Within r2SCAN on HSE06 geometries, hafnium-site magnesium adjacent to a missing oxygen atom in monoclinic HfO2 (charge -1, spin 1/2, on the O site with 3 Hf at a mean 2.08 Å, about C1 symmetry, nucleus: Hf with 7 O at 2.05 to 2.25 Å, 3.38 Å from the atom with the most spin) (remark: hardly checked against measurements for such a metal; the orbital term is left out, and may be large; the isotropic part lacks core polarization) is found to have a ¹⁷⁷Hf isotropic hyperfine parameter a_iso of 19.8 MHz and a ¹⁷⁷Hf anisotropic hyperfine parameter b (A∥ = a + 2b) of 0.46 MHz.